Task: estimate the DFT-PBEsol result for the rutile polymorph of TiO₂ ((100) film at +0.5% biaxial strain, space group C2, the ideal rutile cell's axes) (remark: the same calculation in r2SCAN+rVV10 missed its lab check; its symmetry isn't settled; r2SCAN+rVV10 missed a lab check of how strain shifts anatase's soft mode; undoped rutile TiO2 comes out much too soft).
Answer: ω_soft (E ∥ a) 114 1/cm, soft-mode frequency (E ∥ b) 84 1/cm, soft-mode frequency ωs in the c direction 62 1/cm, relative contribution of the soft mode to the lattice dielectric constant along a 0.82, proportion of the ionic dielectric response along b arising from the soft phonon 0.16 and fraction of the c-axis ionic permittivity due to the soft mode 0.98

Q: What does DFT (LDA) give for the rutile polymorph of TiO₂ (coherent (101) epilayer on MoO₂ substrate, SG P1, ideal rutile crystal axes) (remark: the same calculation in r2SCAN+rVV10 missed its lab check; r2SCAN+rVV10 missed a lab check of how strain shifts anatase's soft mode; undoped rutile TiO2 comes out much too soft)?
A: The ω_soft (E ∥ a) is 108 1/cm, the soft-mode frequency (E ∥ b) is 98 1/cm, the soft-mode frequency ωs in the c direction is 108 1/cm, the relative contribution of the soft mode to the lattice dielectric constant along a is 0.58, the proportion of the ionic dielectric response along b arising from the soft phonon is 0.24 and the fraction of the c-axis ionic permittivity due to the soft mode is 0.44.

Q: What does DFT (LDA) give for TiO₂ in the anatase structure with 1 O vacancy accompanying 2 O-site N per 8 formula units (lowest-energy arrangement identified, zero stress, space group C2/m, ideal anatase cell setting with a ≤ b) (remark: the same calculation in r2SCAN+rVV10 missed its lab check)?
A: The ω_soft (E ∥ a) is 283 1/cm, the soft-mode frequency (E ∥ b) is 53 1/cm, the soft-mode frequency ωs in the c direction is 348 1/cm, the relative contribution of the soft mode to the lattice dielectric constant along a is 0.42, the proportion of the ionic dielectric response along b arising from the soft phonon is 0.19 and the fraction of the c-axis ionic permittivity due to the soft mode is 0.23.

Q: What does r2SCAN+rVV10 give for TiO₂ (rutile phase, 8-f.u. supercell, 7 Ti replaced with Ge) (one quasi-random cell, stress-free, space group Immm, the ideal rutile cell's axes a ≤ b) (remark: this method missed its lab check; undoped rutile TiO2 comes out much too soft)?
A: The ω_soft (E ∥ a) is 115 1/cm, the soft-mode frequency (E ∥ b) is 115 1/cm, the soft-mode frequency ωs in the c direction is 470 1/cm, the relative contribution of the soft mode to the lattice dielectric constant along a is 0.13, the proportion of the ionic dielectric response along b arising from the soft phonon is 0.13 and the fraction of the c-axis ionic permittivity due to the soft mode is 0.93.